[ωB97X-D3(BJ)] activated complex in the gas-phase protolytic reaction VCl₄ + CH₃CH(CH₃)OH → V(CH₃CH(CH₃)O)Cl₃ + HCl, on the S = 1/2 spin surface: H-Cl distance (forming bond) = 1.49 Å, H-Cl Mayer bond order (forming bond) = 0.58
[ωB97X-D3(BJ)] transition state of the gas-phase protolysis TiCpCl3 + HBr → TiCpBrCl2 + HCl, singlet PES: H-Cl distance (forming bond) = 1.61 Å, H-Cl Mayer bond order (forming bond) = 0.37
[ωB97X-D3(BJ)] the reactant complex of the gas-phase protolysis Sc(OH)Cl2 + H2O → Sc(OH)2Cl + HCl, singlet: H-Cl distance (bond that the reaction forms) = 2.96 Å, H-Cl Mayer bond order (bond that the reaction forms) = 0.00
[ωB97X-D3(BJ)] Ta(CH₃)₃Cl₂ + N₂H₄ → Ta(NH₂NH)(CH₃)₃Cl + HCl protolysis transition state in the gas phase, singlet pathway, elementary step 2 of 2: H-Cl distance (bond that the reaction forms) = 1.47 Å, H-Cl Mayer bond order (bond that the reaction forms) = 0.67
[ωB97X-D3(BJ)] pre-reaction adduct of WOCl₄ and CH₃CH(CH₃)OH on the gas-phase protolysis path yielding WO(CH₃CH(CH₃)O)Cl₃ + HCl, singlet spin state: H-Cl distance (bond that the reaction forms) = 2.83 Å, H-Cl Mayer bond order (bond that the reaction forms) = 0.00
[ωB97X-D3(BJ)] reactant complex (RC) of the protolysis Ta(CH₃)₃Cl₂(g) + CH₃SH(g) → Ta(CH₃S)(CH₃)₃Cl(g) + HCl(g), singlet spin state: H-Cl distance (bond that the reaction forms) = 3.41 Å, H-Cl Mayer bond order (bond that the reaction forms) = 0.00
[ωB97X-D3(BJ)] pre-reaction adduct of VOCl₃ and HN(CH₃)₂ on the gas-phase protolysis path yielding VO(N(CH₃)₂)Cl₂ + HCl, singlet spin state: H-Cl distance (bond that the reaction forms) = 2.48 Å, H-Cl Mayer bond order (bond that the reaction forms) = 0.03